{"formula": "quartz (SiO2)", "sg": "P3221", "case": "vacant Si site complexed with a P-for-Si substitution (Va_Si–P_Si), net spin 1 μB at charge 0 and 0 μB at charge -1, in a metastable form at charge -1", "xc": "r²SCAN", "remark": "this method missed its lab check", "ε(0/−) − Ev [eV]": 2.16, "Ec − ε(0/−) [eV]": 4.45}
{"formula": "HfZrO4", "sg": "Pc", "case": "vacant O site complexed with an Y-for-Hf substitution (Va_O–Y_Hf), an ordered alloy, in its lowest form at each charge", "xc": "DD-r²SCAN", "remark": "its two charges lie on unlike sites or axes; not checked against measurements", "ε(0/−) − Ev [eV]": 4.77, "dε(0/-1)/dP, referenced to the VBM [meV/GPa]": 4, "pressure coefficient of the (0/-1) transition level relative to the conduction band, as depth below the CBM [meV/GPa]": 9}
{"formula": "ZnTe", "sg": "F-43m", "case": "Ag interstitial (Ag_i)", "xc": "DD-RSH-CAM", "remark": "a lower state may be missing; the guest may have taken a host atom's site; spin-orbit coupling matters here, and is left out; less sure for a partly filled d or f shell; this method missed its lab check", "ε(+/−) − Ev [eV]": 2.32, "Ec − ε(+/−) [eV]": 0.49}
{"formula": "single interstitial Au atom in a-InGaZnO4", "case": "mean over cells' lowest sites", "xc": "DD-PBE0 on r²SCAN geometries", "remark": "not checked against measurements; a learned potential made the glass", "ε(3+/+) − Ev [eV]": 1.42}
{"formula": "ScAl7N8", "sg": "Cm", "case": "Ag interstitial (Ag_i), an ordered alloy", "xc": "DD-RSH-CAM", "remark": "a lower state may be missing; not converged with the cell's size; less sure for a partly filled d or f shell; a charge may not be stable; this method missed its lab check", "ε(−/2−) − Ev [eV]": 5.97, "Ec − ε(−/2−) [eV]": 0.03}
{"formula": "oxygen interstitial (O_i) in a-In-Ga-Zn-O with In:Ga:Zn = 10:1:1", "case": "at a site where it rests at charge 0 as a peroxide ion, with O bonded to In at 2.12 Å, Ga at 2.15 Å, and O bonded to In at 2.17 Å, In at 2.18 Å", "xc": "r²SCAN", "remark": "a learned potential made the glass; not checked against measurements, and a related check on crystals missed; one site in one model; includes a lasting rearrangement of the glass", "ε(0/2−) − Ev [eV]": 0.40}
{"formula": "wurtzite AlN", "sg": "P63mc", "case": "Sr on Al's site, net spin 2 μB at charge +1 and 1 μB at charge 0", "xc": "r²SCAN", "remark": "this method missed its lab check", "ε(+/0) − Ev [eV]": 0.29, "Ec − ε(+/0) [eV]": 4.62}
{"formula": "InGaZnO4", "sg": "P2/m", "case": "vacant In site complexed with a Si-for-Ga substitution (Va_In–Si_Ga), with its cations ordered, on the In site with 6 O neighbours at a mean 2.19 Å, net spin 1 μB at charge -1 and 0 μB at charge -2", "xc": "HISS", "remark": "this method missed its lab check", "ε(−/2−) − Ev [eV]": 1.83, "Ec − ε(−/2−) [eV]": 2.22}
{"formula": "zircon (ZrSiO4)", "case": "vacant O site complexed with a P-for-Si substitution (Va_O–P_Si), in its lowest form at each charge", "xc": "HSE", "remark": "not checked against measurements", "ε(+/0) − Ev [eV]": 5.45, "dε(+1/0)/dP, referenced to the VBM [meV/GPa]": 20, "pressure coefficient of the (+1/0) transition level relative to the conduction band, as depth below the CBM [meV/GPa]": 8}
{"formula": "vacancy of Mo beside O on Te's site in free-standing monolayer 2H-MoTe2", "xc": "HSE", "remark": "a charge is only barely stable; such values missed their lab check", "ε(+/0) − Ev [eV]": 0.14, "Ec − ε(+/0) [eV]": 1.43, "(+1/0) transition level referenced to vacuum [eV]": -5.08}
{"formula": "fluorite CaF2", "case": "Na-for-Ca substitution complexed with a La-for-Ca substitution (Na_Ca–La_Ca), in its lowest form at each charge", "xc": "DD-r²SCAN", "remark": "not checked against measurements", "ε(0/−) − Ev [eV]": 11.53, "dε(0/-1)/dP, referenced to the VBM [meV/GPa]": 29, "pressure coefficient of the (0/-1) transition level relative to the conduction band, as depth below the CBM [meV/GPa]": 42}
{"formula": "rutile GeO2", "case": "Cd-for-Ge substitution (Cd_Ge), net spin 2 μB at charge 0 and 1 μB at charge -1", "xc": "HSE", "ε(0/−) − Ev [eV]": 0.72, "Ec − ε(0/−) [eV]": 3.05}
{"formula": "rutile SnO2", "sg": "P42/mnm", "case": "Ni-for-Sn substitution (Ni_Sn), net spin 3 μB at charge -1 and 2 μB at charge -2", "xc": "HSE", "remark": "the spin is unsure", "ε(−/2−) − Ev [eV]": 1.99, "Ec − ε(−/2−) [eV]": 0.87}
{"formula": "β-Ga2O3", "sg": "C2/m", "case": "N on O's site next to a vacancy of O, on the O site with 3 Ga neighbours at a mean 1.91 Å and the O site with 4 Ga neighbours at a mean 2.01 Å, net spin 0 μB at charge +1 and 1 μB at charge 0, in a metastable form at charge +1", "xc": "r²SCAN", "remark": "one charge is never the lowest (negative U); this method missed its lab check", "ε(+/0) − Ev [eV]": 2.51, "Ec − ε(+/0) [eV]": 0.51}
{"formula": "o-HfO2", "sg": "Pca21", "case": "Y-for-Hf substitution complexed with a Mg-for-Hf substitution (Y_Hf–Mg_Hf), in its lowest form at each charge", "xc": "HSE", "remark": "the pair may not be bound; its two charges lie on unlike sites or axes; not checked against measurements", "ε(−/3−) − Ev [eV]": 1.64, "dε(-1/-3)/dP, referenced to the VBM [meV/GPa]": 10, "pressure coefficient of the (-1/-3) transition level relative to the conduction band, as depth below the CBM [meV/GPa]": -1}
{"formula": "cubic La2O3", "case": "P interstitial (P_i)", "xc": "DD-RSH-CAM", "remark": "a lower state may be missing; r2SCAN misplaces the host's 4f levels; the host's gap may be too wide; this method missed its lab check", "ε(3+/+) − Ev [eV]": 4.15, "Ec − ε(3+/+) [eV]": 2.06, "ε(+/−) − Ev [eV]": 4.30, "Ec − ε(+/−) [eV]": 1.92, "ε(−/3−) − Ev [eV]": 4.58, "Ec − ε(−/3−) [eV]": 1.64}
{"formula": "zinc-blende SiC", "case": "Fe-for-Si substitution (Fe_Si), net spin 2 μB at charge +2 and 1 μB at charge +1", "xc": "HISS", "remark": "the spin is unsure; this method missed its lab check", "ε(2+/+) − Ev [eV]": 0.17, "Ec − ε(2+/+) [eV]": 2.58}
{"formula": "β-Si3N4", "case": "Ti-for-Si substitution complexed with a Mg-for-Si substitution (Ti_Si–Mg_Si), net spin 0 μB at charge -2 and 1 μB at charge -3", "xc": "HISS", "remark": "the pair isn't bound at some charges; this method missed its lab check", "ε(2−/3−) − Ev [eV]": 5.23, "Ec − ε(2−/3−) [eV]": 1.39}
{"formula": "InAl3P4", "sg": "P-43m", "case": "Fe-for-In substitution (Fe_In), an ordered alloy", "xc": "HSE", "remark": "less sure for a partly filled d or f shell; the host's gap may be too narrow; this method missed its lab check", "ε(0/−) − Ev [eV]": 1.02, "Ec − ε(0/−) [eV]": 1.39}
{"formula": "alpha-Al2O3", "case": "Mg-for-Al substitution complexed with a Hf-for-Al substitution (Mg_Al–Hf_Al), in its lowest form at each charge", "xc": "HSEsol", "remark": "not checked against measurements", "ε(+/0) − Ev [eV]": 0.34, "dε(+1/0)/dP, referenced to the VBM [meV/GPa]": -7, "pressure coefficient of the (+1/0) transition level relative to the conduction band, as depth below the CBM [meV/GPa]": 56}
{"formula": "rhombohedral LaAlO3", "case": "Ru-for-La substitution (Ru_La)", "xc": "HSE", "remark": "less sure for a partly filled d or f shell; r2SCAN misplaces the host's 4f levels; the host's gap may be too narrow", "ε(3+/+) − Ev [eV]": 0.95, "Ec − ε(3+/+) [eV]": 4.53, "ε(+/0) − Ev [eV]": 1.79, "Ec − ε(+/0) [eV]": 3.69, "ε(0/−) − Ev [eV]": 2.68, "Ec − ε(0/−) [eV]": 2.80}
{"formula": "InAlP2", "sg": "P-4m2", "case": "F-for-P substitution (F_P)", "xc": "DD-RSH-CAM", "ε(2+/0) − Ev [eV]": 0.74, "Ec − ε(2+/0) [eV]": 1.63}
{"formula": "normal spinel Al2MgO4", "case": "bismuth atom occupying an aluminum lattice site", "xc": "r²SCAN with HSE06 band edges", "remark": "spin-orbit coupling matters here, and is left out; an unsure finite-size correction; the host's gap may be too narrow", "ε(2+/+) − Ev [eV]": 2.30, "Ec − ε(2+/+) [eV]": 4.88, "ε(2−/3−) − Ev [eV]": 6.80, "Ec − ε(2−/3−) [eV]": 0.38}
{"formula": "Al7BN8", "sg": "Cm", "case": "Ta-for-Al substitution (Ta_Al), an ordered alloy, on the 4b site with 4 N neighbours at a mean 1.90 Å", "xc": "G0W0 from r²SCAN + r²SCAN relaxation energies", "remark": "spin-orbit coupling matters here, and is left out; less sure for a partly filled d or f shell; a charge may not be stable; the carriers may be the host's own; the host's gap may be too narrow; not converged with the cell's size; not checked against measurements", "ε(−/2−) − Ev [eV]": 5.15}
{"formula": "MgZn7Se8", "sg": "F-43m", "case": "Er-for-Zn substitution (Er_Zn), an ordered alloy, on the 4b site with 4 Se neighbours at a mean 2.47 Å", "xc": "r²SCAN with HSE06 band edges + a hydrogenic model with r²SCAN's band mass", "remark": "the host's gap may be too narrow; this method missed its lab check; 4f levels left out", "ε(+/0) − Ev [eV]": 2.47, "Ec − ε(+/0) [eV]": 0.02}
{"formula": "interstitial Mo atom in sp²-bonded a-BN", "case": "mean over cells' lowest sites", "xc": "DD-PBE0 on r²SCAN geometries", "remark": "not checked against measurements; the glass is a bond-switching model", "ε(2+/+) − Ev [eV]": 1.82, "ε(+/0) − Ev [eV]": 2.54}
{"formula": "c-In2O3", "case": "As-for-O substitution (As_O), net spin 1 μB at charge +2 and 0 μB at charge +1", "xc": "r²SCAN", "remark": "it has rearranged away from the named sites; one charge is never the lowest (negative U); this method missed its lab check", "ε(2+/+) − Ev [eV]": 0.87, "Ec − ε(2+/+) [eV]": 0.79}
{"formula": "yttrium aluminum garnet (Y3Al5O12)", "case": "Co-for-Y substitution (Co_Y)", "xc": "DD-RSH-CAM", "remark": "less sure for a partly filled d or f shell; the carriers may be the host's own; a charge may not be stable; the host's gap may be too wide; this method missed its lab check", "ε(2+/+) − Ev [eV]": 1.77, "Ec − ε(2+/+) [eV]": 6.31}
{"formula": "AlSb", "sg": "F-43m", "case": "Sr on Al's site", "xc": "HSE", "remark": "spin-orbit coupling matters here, and is left out; not checked against measurements", "ε(0/−) − Ev [eV]": 0.56, "Ec − ε(0/−) [eV]": 1.19}
{"formula": "wurtzite GaN", "sg": "P63mc", "case": "B on Ga's site next to Fe on Ga's site, net spin 4 μB at charge +1 and 5 μB at charge 0", "xc": "DD-r²SCAN", "remark": "may be a broken-symmetry spin state", "ε(+/0) − Ev [eV]": 0.57, "Ec − ε(+/0) [eV]": 3.12}
{"formula": "zinc-blende GaP", "case": "Pt-for-Ga substitution (Pt_Ga), net spin 1 μB at charge -2 and 0 μB at charge -3", "xc": "HSE", "ε(2−/3−) − Ev [eV]": 2.07, "Ec − ε(2−/3−) [eV]": 0.18}
{"formula": "Pb2ZrTiO6", "sg": "R3m", "case": "interstitial Cr", "xc": "r²SCAN with HSE06 band edges", "remark": "a lower state may be missing; less sure for a partly filled d or f shell; may be too deep; the host's gap is unsure; only probably shallow", "ε(+/0) − Ev [eV]": 3.88, "Ec − ε(+/0) [eV]": 0.00}